Computed values

formula & symmetry & method & net magnetic moment μ [μB per atom] \\
\hline
MnPO$_4$ & Pnma & r2SCAN & 0.00 \\